CrBC (R3̄m) by DFT (PBE) → electronic density of states near the Fermi level (within about 0.2 eV) 0.681 states/eV per atom
Pd₅PtGeSi₂ (Amm2), with the lattice vectors of Pd₅NiGeSi₂ by DFT (PBE) → electronic density of states near the Fermi level (within about 0.2 eV) 0.195 states/eV per atom
Ni₃Al (Fm3̄m), under 12 GPa pressure by DFT-LDA → electronic density of states near the Fermi level (within about 0.2 eV) 0.622 states/eV per atom, mean magnitude of the group velocity on the Fermi surface 3.407 10⁵ m/s
Nb2AsP (Imm2), +1.6% biaxial strain in the (001) plane, other dimensions held by WC (remark: doubtful) → electronic density of states near the Fermi level (within about 0.2 eV) 0.177 states/eV per atom, mean magnitude of the group velocity on the Fermi surface 3.111 10⁵ m/s